First-principles data

* HfCd2 in Fd-3m, on the lattice of HfZn2: CHGNet 0.3.0 (machine-learned potential) K_0 252 GPa